Compound  Space group  Theory  λ at the reflectance dip [nm]  Reflectance at the dip [%]
MnCoPdAl  F-43m  r²SCAN  440  38